thermal ALD of ruthenium on Ru(0001) with Ru(CH₂CHCHCH₂)(CO)₃ as the precursor, followed by O₂ and then H₂, doses: 10 Pa for 2 s then 100 Pa for 10 s then 100 Pa for 10 s, with 5 s purges
functional: a mean-field microkinetic model on r2SCAN+rVV10//rev-vdW-DF2 (worse than guessing on published processes)
remark: this model missed its lab check; the precursor already loosens a ligand as it lands; the model has no sink for the precursor's carbon, so any that stays limits growth; self-limited growth, with solid RuO2 favoured
net Ru growth per cycle (100 °C): 1.4 atoms/nm²